With r²SCAN, we obtain for a cobalt-for-gallium substitution in indium gallium zinc oxide [P2/m, monoclinic] (with its cations ordered, net spin 3 μB at charge +1 and 4 μB at charge 0) (remark: the spin is unsure) a configuration coordinate displacement ΔQ for the +1/0 transition of 1.74 amu^½ Å and a maximum ionic displacement between the +1 and 0 charge states of 0.17 Å.
Calculations on the reaction C2H5S* → C2H5* + S* at a full inhibitor layer of ethanethiol (bound by EtSH → C2H5S* + ½ H2; 5.9 per nm²) on pristine Mo(110) (1.54 nm² cell) with transition-state theory on rev-vdW-DF2//r2SCAN+rVV10 (remark: r2SCAN+rVV10 missed its lab check on layers' densities and losses) yield an Arrhenius activation energy of the forward reaction at 250 °C of 0.57 eV, a base-10 logarithm of the forward rate constant in s⁻¹ at 250 °C of 7.8 and a log10 of the site-normalized forward reaction rate in s⁻¹ at 250 °C, treating the reaction as irreversible of 7.8.
Calculations on the reaction Ru(C2H5)Cp(CO)2* → Ru(C2H5)(CO)2* + (Cp)* on Ru(0001) precovered with 7.5 H per nm² (1.59 nm² cell) with rev-vdW-DF2 (remark: this method missed its lab check on clean surfaces' barriers; DFT didn't follow the whole path) yield an intrinsic activation energy of the surface step, from the adsorbed reactant of 0.55 eV and an apparent activation barrier, referenced to the gas-phase reactant of -2.05 eV.
With HSE06, we obtain for a substitutional rhenium atom in c-elemental silicon (charge +1, spin 1, about Td symmetry, nucleus: Re with 4 Si at 2.41 Å, part of the defect and with the most spin) (remark: transition-metal guests' couplings missed their lab check; a mean over unlike nuclei or directions; the orbital term is left out, and may be large) an isotropic ¹⁸⁷Re hyperfine coupling a of 23.4 MHz and an axial ¹⁸⁷Re hyperfine coupling b (A∥ = a + 2b) of 0.00 MHz.
With GGA-PBEsol, we obtain for the band of the scissor of NH2 bonded to Si (one mode per cell) at the reacting site before the step N-H* + SiMe3(NMe2) → N-SiMe3* + HNMe2 on α-cristobalite SiO2(101) with 4.9 NH2 per nm² (1.6 nm² cell) (remark: not checked against measurements; one of several forms of this termination; rough, from few k-points) an absolute IR intensity A per cell (E ∥ surface, both directions summed) of 5.3 km/mol.
With optB88-vdW//r2SCAN+rVV10, we obtain for the reaction RuO4 → RuO3* + O* at a full inhibitor layer of trimethoxy(phenyl)silane (bound by SiPh(OMe)3 → SiC8H11O2* + CH3O*; 1.1 per nm²), less one molecule per cell, on TiN (100), bare (1.78 nm² cell) (remark: not checked against measurements; an unconfirmed saddle; other bonds change too) an E_TS relative to the separated reactants of -6.55 eV and an E_TS(inhibited) − E_TS(uninhibited), each at its best site of -0.48 eV.
With r²SCAN, we obtain for an osmium-for-hafnium substitution in baddeleyite-type hafnium(IV) oxide (in its lowest form at each charge) (remark: the supercell may bias an open shell's anisotropy; not checked against measurements) a biaxial strain coefficient of the formation energy ((001) plane, tensile strain positive) in charge state -1, Fermi energy at the valence-band maximum of 10 meV/% and a strain derivative of the defect formation energy under uniaxial tension along [100], charge state -1, Fermi level at the VBM of -56 meV/%.
With scalar-relativistic r2SCAN, we obtain for a neutral C atom interacting with a neutral Y atom in vacuum (lowest electronic state found, positive if the Y end is positive) an electric dipole moment at an internuclear distance of 1.5 Å of 5.54 D and an electric dipole moment at an internuclear distance of 1.6 Å of 5.85 D.
Calculations on the etch step *Al + *OH + HF(g) → *Al-F + H2O(g) (HF turning OH into H2O) on AlN(0001), with OH on three in four of the top Al atoms and H2O on the rest (1.00 nm² cell) with r2SCAN+rVV10 (remark: the polar slab has an unscreened field; the surface is metastable, as it has a lower form) yield an aluminum-fluorine distance in the transition-state geometry, for the bond that forms of 2.95 Å, an oxygen-hydrogen distance in the transition-state geometry, for the bond that forms of 1.27 Å, a fluorine-hydrogen distance in the transition-state geometry, for the bond that breaks of 1.08 Å, an oxygen-aluminum distance in the transition-state geometry, for the bond that breaks of 1.79 Å and a lower bound on ν‡, the imaginary frequency at the saddle point of 50 cm⁻¹.
With r2SCAN+rVV10, we obtain for the reaction Al (adatom) + Ga (top layer) → Al (top layer) + Ga (adatom) (incorporation of an adatom) on unpassivated clean GaN(10-10) surface (1.32 nm² cell) a Bader charge of the Al atom (as an adatom) of 0.94 e and a Bader charge of the Al atom (in the top layer) of 2.44 e.
With r2SCAN ΔSCF on r2SCAN+rVV10 geometries, we obtain for an O atom (in CO; bonded to C) of the adsorbed product of the step Ru(dmbd)(CO)3 → Ru(dmbd)(CO)2* + CO* (dmbd = 2,3-dimethylbutadiene) on bare Pt(111) surface (coverage 0.94 per nm²) (remark: not checked against measurements; the program warned about the relaxation's electronic state; the product may have lower forms) a vacuum-referenced O 1s BE shift (WF of the adsorbate-free surface added) from O bound to C in Ru(DMBD)(CO)3 vapor of -2.99 eV, an initial-state part of the O 1s shift (relative to O bonded to C in gaseous Ru(dmbd)(CO)3, after adding the adsorbate-free surface's work function) of -0.09 eV and a final-state (screening) part of the O 1s shift (relative to O bonded to C in gaseous Ru(dmbd)(CO)3, after adding the adsorbate-free surface's work function) of -2.90 eV.
With HSE06, we obtain for Ge dangling bond back-bonded to two Ge and one O near the GeO2/Ge(001) interface (0.8 Å into the Ge from interface 1) (remark: one site in one model; one charge is only metastable; this method failed its lab check on Si and SiC) a +1/0 CTL with respect to the VBM of Ge of -0.04 eV, an energy from the +1/0 defect level up to the conduction band minimum of germanium of 0.71 eV, a (+1/0) charge transition level above the VBM of amorphous GeO2 of 3.51 eV and a conduction band minimum of amorphous GeO2 minus the (+1/0) charge transition level of 1.68 eV.
With HSE06, we obtain for an O vacancy near the interface of a-Al2O3 on In2O3(001) in the bixbyite (Ia-3) structure (1.9 Å into the amorphous Al2O3 from interface 2, at a site bonded to 3 Al) (remark: one site in one model; one charge is only metastable; a lower structure may be missing; this method missed its lab check; includes rebonding) a vertical level above valence band of bixbyite In2O3 (charge +1 to +2) of 1.62 eV, a lattice relaxation energy following the vertical +1 → +2 transition of 3.46 eV and a configuration coordinate displacement ΔQ for the +2/+1 transition of 11.1 amu^½ Å.
Calculations on a 1T-PtSe2-monolayer-supported W5 cluster (lowest heaped or upright form) with r2SCAN+rVV10 yield a r_min(W-W) within the cluster of 2.37 Å, a nearest-neighbor distance to a surface Se atom of 2.46 Å, a net Bader charge of the cluster of 2.08 e, a cluster-projected net spin moment, Hirshfeld scheme of 0.6 μB and an E_adh (vs. isolated cluster at its as-adsorbed geometry, positive if bound) of 6.44 eV.
Calculations on the gallium–carbon complex (Ga_i–C_O) in β-gallium sesquioxide (charge +1, on the Ga site with 4 O at 1.84 to 1.87 Å and the O site with 3 Ga at 1.84 to 1.94 Å) with r²SCAN (remark: such values missed their lab check) yield an initial-state O 1s core-level binding-energy shift relative to the perfect crystal, averaged over 2 atoms 4.6 Å from the defect center of 0.60 eV and an O 1s binding energy shift relative to defect-free bulk in the initial-state approximation (single atom 5.1 Å from the defect centre) of 0.57 eV.
With rev-vdW-DF2, we obtain for the reaction BHOC(CH3)(CHC(CH3)(O))* → acac* + BH* on Ir(111) (acac: acetylacetonate) a B-O separation at the saddle point for the dissociating bond of 2.19 Å, an imaginary frequency of the transition state (magnitude, rigid slab) of 225 cm⁻¹, a Q_ads^TS (Bader, net) of -0.17 e and a zero-point energy correction to the forward activation energy of -0.07 eV.